Computed values

Calculations on crystalline W3YN4 on amorphous ZrO2 with 7 O/nm² between them with r2SCAN with HSE06 band edges (remark: a learned potential made the glass; doubtful) yield a p-type Schottky barrier of 3.377 eV.